With ωB97M-V/SMD//B3LYP-D4 with no outer waters, we obtain for the addition of neutral HF to [Sb(OH)3] yielding [SbF(OH)2(H2O)] in aqueous medium (remark: not checked against measurements, and ωB97M-V/SMD's mean absolute error on binding constants is 8.1 log units) a logarithm of the equilibrium constant (log_10 K) at 25 °C of 5.3 and a standard reaction free energy ΔG° at 25 °C of -30.2 kJ/mol.
Calculations on the aqueous-phase conversion of [TiO(OH)4]²⁻ to [TiO(C6H4O2)(OH)2]²⁻ with uptake of one C6H6O2 and release of 2 H2O (ligand, in any protonation state: catecholate) with ωB97M-V/SMD//B3LYP-D4 with 12 explicit outer waters (remark: not checked against measurements, and ωB97M-V/SMD's mean absolute error on binding constants is 1.8 log units) yield a logarithm of the equilibrium constant (log_10 K) at 25 °C of 7.2 and a standard reaction free energy ΔG° at 25 °C of -41.4 kJ/mol.
With PBE0-D3(BJ)/SMD//B3LYP-D4 with no outer waters and a literature proton hydration energy, we obtain for the aqueous equilibrium [VOCl(OH)(H2O)3]⁺ + Cl⁻ + H⁺ ⇌ [VOCl2(H2O)3]⁺ + H2O (remark: not checked against measurements, and ωB97M-V/SMD's mean absolute error on binding constants is 8.1 log units) a logarithm of the equilibrium constant (log_10 K) at 25 °C of 0.2.
With PBE0-D3(BJ)/SMD//B3LYP-D4 with 12 explicit outer waters, we obtain for the ligand-exchange equilibrium [TaF2(OH)3(H2O)] + HF ⇌ [TaF3(OH)2(H2O)] + H2O in water (remark: not checked against measurements, and ωB97M-V/SMD's mean absolute error on binding constants is 1.8 log units) a logarithm of the equilibrium constant (log_10 K) at 25 °C of 4.1.
Calculations on the aqueous equilibrium [NbO(OH)4(H2O)]⁻ + C6H6O2 ⇌ [NbO(C6H4O2)(OH)2(H2O)]⁻ + 2 H2O (ligand, in any protonation state: catecholate) with ωB97M-V/SMD//B3LYP-D4 with no outer waters (remark: not checked against measurements, and ωB97M-V/SMD's mean absolute error on binding constants is 8.1 log units) yield a logarithm of the equilibrium constant (log_10 K) at 25 °C of 9.6 and a standard reaction free energy ΔG° at 25 °C of -54.5 kJ/mol.
With ωB97M-V/SMD//B3LYP-D4 with 12 explicit outer waters, we obtain for the exchange reaction H4SiO4 + [Ge(OH)5]⁻ ⇌ H2O + [Ge(H3SiO4)(OH)4]⁻ in aq. solution (ligand, in any protonation state: silicate) (remark: not checked against measurements, and ωB97M-V/SMD's mean absolute error on binding constants is 1.8 log units) a logarithm of the equilibrium constant (log_10 K) at 25 °C of 1.6 and a standard reaction free energy ΔG° at 25 °C of -9.4 kJ/mol.
Calculations on the ligand-exchange equilibrium [MoO2(OH)2(H2O)] + C2H2O4 ⇌ [MoO2(C2O4)(H2O)2] + H2O in water (ligand, in any protonation state: oxalate) with ωB97M-V/SMD//B3LYP-D4 with 12 explicit outer waters plus a DLPNO-CCSD(T) correction found without them (remark: not checked against measurements, and ωB97M-V/SMD's mean absolute error on binding constants is 1.8 log units) yield a logarithm of the equilibrium constant (log_10 K) at 25 °C of 7.6.
Calculations on the aqueous equilibrium [Sb(OH)3] + H3PO4 + H2O ⇌ [Sb(H2PO4)(OH)2(H2O)2] (ligand, in any protonation state: phosphate) with LC-ωPBE-D3(BJ)/SMD//B3LYP-D4 with no outer waters (remark: not checked against measurements, and ωB97M-V/SMD's mean absolute error on binding constants is 8.1 log units) yield a logarithm of the equilibrium constant (log_10 K) at 25 °C of 1.2.
With r²SCAN-D4/SMD//B3LYP-D4 with no outer waters and a literature proton hydration energy, we obtain for the aqueous equilibrium [ZrCl(OH)3(H2O)2] + Cl⁻ + H⁺ ⇌ [ZrCl2(OH)2(H2O)2] + H2O (remark: not checked against measurements, and ωB97M-V/SMD's mean absolute error on binding constants is 8.1 log units) a logarithm of the equilibrium constant (log_10 K) at 25 °C of 8.3.
With ωB97M-V/SMD//B3LYP-D4 with 12 explicit outer waters plus a DLPNO-CCSD(T) correction found without them, we obtain for [TiO(H2O)5]²⁺(aq) + NH3(aq) ⇌ [TiO(NH3)(H2O)4]²⁺(aq) + H2O (remark: not checked against measurements, and ωB97M-V/SMD's mean absolute error on binding constants is 1.8 log units) a logarithm of the equilibrium constant (log_10 K) at 25 °C of 6.8.
With ωB97M-V/C-PCM//B3LYP-D4 with no outer waters, we obtain for the formation of [VOF2(HF)2(H2O)]⁺ from [VOF2(HF)(H2O)2]⁺ and HF in aqueous solution with release of H2O (remark: not checked against measurements, and ωB97M-V/SMD's mean absolute error on binding constants is 8.1 log units) a logarithm of the equilibrium constant (log_10 K) at 25 °C of -11.0.
With PBE0-D3(BJ)/SMD//B3LYP-D4 with no outer waters, we obtain for the reaction of [Si(C2HO4)(OH)3(H2O)] with C2H2O4 in water to give [Si(C2O4)2(H2O)2] and 2 H2O (ligand, in any protonation state: oxalate) (remark: not checked against measurements, and ωB97M-V/SMD's mean absolute error on binding constants is 8.1 log units) a logarithm of the equilibrium constant (log_10 K) at 25 °C of 0.5.